First-principles data

Formula & Symmetry & Theory & Result & observed \\
\hline
Si2Se & #59 & HSE06+D3 & magnetization M 0.0 Bohr magnetons per atom & - \\
PbCu2HgTe2S2 & C2 & r²SCAN+rVV10 & ΔE_f -0.2 eV atom⁻¹ & - \\
Ag2CdGeTe2Se2 & C2 & r2SCAN & shear modulus 14 GPa; elastic modulus 38 GPa & - \\
MgAl10O16 & #8 & r2SCAN & calculated density 3.64 g cm⁻³; energy relative to the most stable decomposition products 72 meV per atom; cohesive energy E_c 6.30 eV atom⁻¹ & - \\
RbCaZrF7 & #63 & an optimally tuned hybrid (PBE-based, with a spin-orbit correction) & calculated direct–fundamental bandgap difference (optimally tuned hybrid functional) 0.00 eV & - \\
rock-salt SrSe & Fm-3m & r²SCAN+rVV10 & κ_lat along the a axis at 300 K from the phonon Boltzmann equation in r2SCAN 17.67 W/(m·K); κ_lat,b (300 K, BTE, r2SCAN) 17.67 W/(m·K); lattice thermal conductivity along [001] at 300 K obtained by solving the BTE with r2SCAN force constants 17.67 W/(m·K); Λ at κ_cum/κ_L = 0.5 (r2SCAN phonon BTE, 300 K) 45.4 nm; isotopically pure average lattice thermal conductivity at 300 K (r2SCAN, BTE) 19.02 W/(m·K); four-phonon scattering rate of heat-carrying phonons normalized to their total rate at 300 K (Boltzmann equation, r2SCAN functional) 19.9 % & - \\
SrBi2Ta2O9 & #139 & r2SCAN & calculated density 8.93 g cm⁻³; energy relative to the most stable decomposition products 21 meV per atom; cohesive energy E_c 6.00 eV atom⁻¹ & SrBi2Ta2O9 (orthorhombic layered perovskite, Cmc21): density = 8.785 g/cm³ (theoretical density from lattice constants) \\
CuHg2InSe4 & #8 & HSE06 & ΔE_f -0.4 eV atom⁻¹ & - \\
Ca2MnTiO5 & #46 & r²SCAN+U & noncollinear stabilization energy relative to the most stable collinear configuration 0.0 meV per magnetic atom; non-collinear energy gain ΔE at fixed cell and atomic positions 0.0 meV per magnetic atom; noncoplanar energy gain ΔE vs. the lowest collinear or coplanar spin arrangement 0.0 meV per magnetic atom; stabilisation energy of the lowest-energy order found (collinear or non-collinear) with respect to the candidate's own magnetic order 0.0 meV per magnetic atom; net moment per magnetic atom from an unconstrained noncollinear calculation 0.00 μ_B; net magnetization after relaxing the spin orientations 0.00 T & - \\
YIrAl & #189 & r2SCAN & shear modulus 38 GPa; elastic modulus 104 GPa & - \\
rhombohedral AgSbTe2 (01-12) & - & r²SCAN+rVV10 & surface energy 0.4 J m⁻² & - \\
Mg3Te2Se & #166 & HSE06 & calculated E_g^dir 2.36 eV & - \\